Calculated properties

r2SCAN predicts that Al on the Sc site at the Σ5 (310)[001] symmetric tilt grain boundary of L1_2 Al₃Sc (0.95 solute atoms/nm²) (remark: not checked against measurements) has an E_seg at the most stable site vs. the same site type in bulk Al₃Sc (negative if bound) of -0.94 eV.